Q: What does r²SCAN+rVV10 give for P63/mmc MoS2(0001) on Pn-3m SiC2N4(111)?
A: The work of separation (WoS) is 0.0561 J/m², the shortest interatomic distance across the interface is 2.30 Å and the interface dipole barrier is -0.743 eV.

Task: estimate the r²SCAN+rVV10 result for Nb3Se4 (10-10)/MgSb2O6 (001).
Answer: shortest interatomic distance across the interface 1.78 Å and interface dipole barrier -1.94 eV

Q: What does HSE06 with spin-orbit coupling where it matters, at 300 K give for CaCdAsF (P4/nmm, No. 129)?
A: The hole density-of-states effective mass (HSE06) is 1.48 m₀.

Task: estimate the r²SCAN+rVV10 with HSE06 band edges result for the MnTiO3 (0001)/BaAl2O4 (0001) heterointerface.
Answer: VBO (MnTiO3 relative to BaAl2O4) 1.49 eV and CBO (MnTiO3 relative to BaAl2O4) -0.791 eV

Task: estimate the r²SCAN+rVV10 with HSE06 band edges result for the RuP2 (101)/RuS2 (100) heterointerface.
Answer: VBO (RuP2 relative to RuS2) 0.701 eV and CBO (RuP2 relative to RuS2) -0.00180 eV

Task: estimate the HSE06 with spin–orbit coupling result for the interface of In0.4375Ga0.5625As with Al0.5Ga0.5As0.625Sb0.375, pseudomorphic on GaAs(001).
Answer: CBO (Al0.5Ga0.5As0.625Sb0.375 relative to In0.4375Ga0.5625As) 0.642 eV, VBO (In0.4375Ga0.5625As relative to Al0.5Ga0.5As0.625Sb0.375) -0.151 eV, calculated band gap of In0.4375Ga0.5625As 0.784 eV and calculated band gap of Al0.5Ga0.5As0.625Sb0.375 1.28 eV

Q: What does r²SCAN+rVV10 give for Al (111)/ZnTe (110)?
A: The shortest interatomic distance across the interface is 2.55 Å and the interface dipole barrier is -0.286 eV.

Q: What does r2SCAN meta-GGA give for TlSrInO4 (P21/m)?
A: The net magnetization is 0.00 Bohr magnetons per atom.